Calculated properties

Compound, Symmetry, Case, Functional, Remark, Result
amorphous Al2O3 surface bearing 7.2 OH groups per nm², -, "reaction O-H* + Hf(NO3)4 → O-Hf(NO3)3* + HNO3, 1.11 nm² cell, gas at 10 Pa", transition-state theory on ωB97M-V//r²SCAN+rVV10, not checked against measurements; one patch of a glass that a learned potential made; other bonds change too; the slab has a lower form, Arrhenius activation energy of desorption of the gaseous product (250 °C) 0.57 eV; log10 of the rate constant of desorption of the gaseous product in s⁻¹ (250 °C) 11.0
amorphous Ta2O5 with 4.7 OH per nm², -, "reaction [C4H9S]* + MoO2Cl2 → Cl* + [C4H9S]MoO2Cl at a full inhibitor layer of butanethiol (bound by BuSH + OH* → C4H9S* + H2O; 3.1 per nm²), 1.27 nm² cell, gas at 10 Pa", transition-state theory on HSE06-D3(BJ)//r²SCAN+rVV10, not checked against measurements; one patch of a glass that a learned potential made; the slab has a lower form; with estimated vibrations, Arrhenius activation energy of desorption of the gaseous product (400 °C) 1.41 eV; log10 of the rate constant of desorption of the gaseous product in s⁻¹ (400 °C) 9.9
low-density amorphous structure of InGaZnO4 at 5.53 grams per cubic centimetre, -, "O atom (bonded to 4 In; 3.71 Å from the defect) at interstitial H (charge +1; as a hydroxyl; nearest metals In at 2.6 Å, Zn at 2.7 Å, In at 2.8 Å, Ga at 3.0 Å and In at 3.1 Å)", r²SCAN, such values missed their lab check; a learned potential made the glass, quadrupole coupling C_Q of ¹⁷O 1.61 MHz; field-gradient asymmetry η 0.71
SiO2 on Si(001), -, "O vacancy (charge 0; 5.3 Å into the amorphous SiO2 from the interface; nearest its centre are Si at 1.4 Å, Si at 1.4 Å and O at 2.1 Å) in a stack", PBEsol on HSE06 geometries, atoms' shifts narrowly missed their lab check; one small model of the interface, "initial-state Si 2p binding-energy shift caused by the defect (mean over 2 atoms 3.3 Å from the defect's centre) 0.00 eV; initial-state O 1s binding-energy shift caused by the defect (one atom 3.3 Å from the defect's centre) 0.02 eV; initial-state Si 2p binding-energy shift caused by the defect (one atom 3.4 Å from the defect's centre) 0.10 eV; initial-state O 1s binding-energy shift caused by the defect (one atom 3.6 Å from the defect's centre) 0.01 eV; initial-state Si 2p binding-energy shift caused by the defect (one atom 3.9 Å from the defect's centre, the lower in value of 2 sorts there) -0.03 eV; initial-state Si 2p binding-energy shift caused by the defect (one atom 3.9 Å from the defect's centre, the higher in value of 2 sorts there) 0.03 eV"
SrAg2Ge2, #139, -, GGA-PBEsol, not checked against measurements, Fermi surface area summed over both spins 20.7 Å⁻²; mean Fermi velocity 9.00 ×10⁵ m/s; density of states at the Fermi level 0.304 states/(eV atom)
gas-phase dissociative ionization e⁻ + ZnCl(hfac) → ZnCl⁺ + hfac + 2 e⁻, -, hfac: hexafluoroacetylacetonato, r²SCAN-D4//ωB97X-D3(BJ), not checked against measurements, thermochemical threshold energy at 0 K 13.33 eV
vacant O site near the boundary between non-crystalline Al2O3 and non-crystalline InGa3Zn2O8, -, "5.0 Å into the amorphous InGa3Zn2O8 from interface 2, at a site bonded to 2 Ga + 2 Zn", HISS, one site in one model; shallow levels aren't counted; a lower structure may be missing, stable charge with the Fermi level at the VBM of amorphous InGa3Zn2O8 2 e; stable charge with the Fermi level at the CBM of amorphous InGa3Zn2O8 0.00 e
gas-phase dissociation InMe(NH2)2⁻ → In(NH2)2 + CH3⁻, -, -, ωB97M-V//ωB97X-D3(BJ), not checked against measurements, dissociation energy at 0 K 2.99 eV
gas-phase EI fragmentation SiCl(NH2)3 + e⁻ → [Si(NH2)3]⁺ + Cl + 2e⁻, -, -, PBE0-D3(BJ)//ωB97X-D3(BJ), not checked against measurements, thermochemical threshold energy at 0 K 10.42 eV
gaseous SO2Cl, -, name: chlorodioxosulfur, ωB97M-V//ωB97X-D3(BJ), -, O 2p share of the orbital emptied by vertical ionization 41 %; Cl 3p share of the orbital emptied by vertical ionization 22 %; S 3p share of the orbital emptied by vertical ionization 17 %; S 3s share of the orbital emptied by vertical ionization 15 %; share of the orbital emptied by vertical ionization that lies outside the free atoms' occupied shells 6 %; root-mean-square radius of the orbital emptied by vertical ionization 1.7 Å
"AlN:Gd (33.3 cat%), layered hexagonal structure with the layers fixed flat", -, "stress-free, one quasi-random Al32Gd16N48 cell", r²SCAN+rVV10, not checked against measurements, lattice constant a 3.528 Å; lattice constant c 4.664 Å
diamond cubic Si, Fd-3m, "interstitial Ru, charge -1, spin 1/2, about D2d symmetry, nucleus: Si with 4 Si at 2.35 to 2.36 Å, 4.48 Å from the atom with the most spin, mean of 4 alike", HSE, the isotropic part lacks core polarization, principal ²⁹Si hyperfine value (smallest in size) 3.13 MHz; principal ²⁹Si hyperfine value (middle in size) 4.47 MHz; principal ²⁹Si hyperfine value (largest in size) 4.48 MHz